Calculated properties

orthorhombic ZnGeN$_{2}$, (001)-plane biaxial strain: +0.75% | DFT-r2SCAN | minimum optical phonon frequency ω$_{min}$ at the Γ point (imaginary modes negative): 131.1 cm⁻¹ | mean electronic dielectric constant ε$_{∞}$: 5.555 | static refractive index n(0) averaged over directions: 2.357; vs measured: ZnGeN2 (Pna21): refractive index = 2.46 (film, at 632.8 nm, along c, ellipsometry)